Computed values

LDA predicts that the (130) surface of Hf3Ni2Si3 [Cmcm] (no spin) has a workfunction of 4.55 eV. r²SCANh predicts that NaLaSn [P6₃/mmc, no. 194] has an E_f of -0.71 eV/atom.